Simulation summary

| compound | space group | theory | result |
|---|---|---|---|
| RbKLi2Se2 | P4mm, #99 | r2SCAN+rVV10 | hole mass (in the ab plane) 0.94 m_e; hole mass (along c) 12 m_e |
| CoTeO4 | P2/m, #10 | r2SCAN+U+rVV10 | electrons per atom (filled shells, Co 3d) 7.2; band centre from the valence band top (filled shells, Co 3d) -2.67 eV; electrons per atom (filled shells, Te 5s) 0.8; band centre from the valence band top (filled shells, Te 5s) -10.64 eV; electrons per atom (filled shells, Te 5p) 1.3; band centre from the valence band top (filled shells, Te 5p) -6.51 eV |
| AgSb4Te7 | P-3m1, #164 | r2SCAN+rVV10 | permittivity at 633 nm (ε1) 12; permittivity at 633 nm (ε2) 48 |
| AgAlSi2O6 | C2/c, #15 | HSE06 hybrid DFT | theoretical band gap 4.18 eV |
| Ba2AuIn4Sn3 | P-4m2, #115 | r2SCAN meta-GGA | volume 30.3 Å³/atom |
| Sr3In3Sn | C2/m, #12 | r2SCAN meta-GGA | volume 33.6 Å³/atom |
| RhZn2In | I4/mmm, #139 | r2SCAN meta-GGA | wavelength (dip in reflectance) 620 nm; reflectance (dip in reflectance) 47 % |
| La4Bi3Sb | P2/c, #13 | r2SCAN+rVV10 | electrons per atom (filled shells, La 5d) 1.9; electrons per atom (filled shells, La 4f) 0.2; band centre from the Fermi level (filled shells, La 4f) -1.15 eV; electrons per atom (filled shells, Bi 6s) 1.6; band centre from the Fermi level (filled shells, Bi 6s) -10.18 eV; electrons per atom (filled shells, Bi 6p) 3.7 |
| La2AuSb | Cmcm, #63 | r2SCAN+rVV10 | band centre from the Fermi level (filled shells, Sb 5s) -8.90 eV; electrons per atom (filled shells, Sb 5p) 3.6; band centre from the Fermi level (filled shells, Sb 5p) -2.11 eV |
| Rh3Pt5 | P4/mmm, #123 | r2SCAN meta-GGA | bulk modulus 256 GPa |
| RbZn2P3O10 | C2/c | r2SCAN meta-GGA | energy of formation -2.28 eV/atom |
| Rb3Mg2PuCl9 | P-3m1 | r2SCAN+rVV10 shifted to the HSE06 gap | refractive index at long wavelengths 1.75; electronic permittivity 3.05; refractive index at 589 nm 1.92; birefringence at long wavelengths 0.006; birefringence at 589 nm 0.082; onset of direct absorption at 1 per μm 1.76 eV |
| La2PtAuGe4 | Amm2, #38 | r2SCAN meta-GGA | reflectance (450 nm) 48 %; reflectance (550 nm) 51 %; reflectance (633 nm) 52 %; reflectance (650 nm) 52 % |
| MgAl(HPO4)(PO4)·2H2O | P21, #4 | r2SCAN meta-GGA | energy above hull 8 meV/atom; cohesive energy 4.87 eV/atom; density 2.46 g/cm³ |
| KYCdBr6 | P-31c | r2SCAN+rVV10 shifted to the HSE06 gap | refractive index at long wavelengths 1.81; electronic permittivity 3.27; refractive index at 589 nm 1.85; birefringence at long wavelengths 0.021; birefringence at 589 nm 0.025; Abbe number 27 |
| Sr2GaAlTe5 | Cmc21 | r2SCAN+rVV10 | energy above hull 72 meV/atom; cohesive energy 3.69 eV/atom; density 5.32 g/cm³; formation energy with spin-orbit coupling -1.103 eV/atom |
| Ba3MgSb2O9 | P63/mmc | r2SCAN meta-GGA | hole mass (in the ab plane) 1.9 m_e; hole mass (along c) 3.1 m_e |
| Cs2MgNiBr6 | R-3m, #166 | r2SCAN+U+rVV10 | volume 30.1 Å³/atom |
| Ni8ZnGe2 | Immm, #71 | r2SCAN meta-GGA | quadrupole coupling size (Ge) 7.80 MHz; highest NQR line (Ge) 1.23 MHz |
| TlGeVBr6 | P312, #149 | r2SCAN+U+rVV10 | net moment 0.22 μB/atom |
| Ni5IrTe12 | C2/m | r2SCAN+rVV10 | volume 23.8 Å³/atom |
| ordered Hf0.5Ti0.5B2 | Immm, #71 | r2SCAN meta-GGA | energy of formation -1.06 eV/atom |
| Cs4KAg3F12 | I4/mmm, #139 | r2SCAN meta-GGA | electron mass (in the ab plane) 15 m_e; electron mass (along c) 0.61 m_e |
| Nb2OsB2 | P4/mnc | r2SCAN meta-GGA | interband ε2 (3 eV) 19; interband ε2 (5 eV) 15 |